DFT results

- Mo₃Ru₃AgAl [Pmm2]: DFT-r2SCAN Debye temperature from elastic constants 346.0 K
- RbNa₂Bi [Pmmn]: MACE-MPA-0 (machine-learned potential) Debye temperature from elastic constants 139.3 K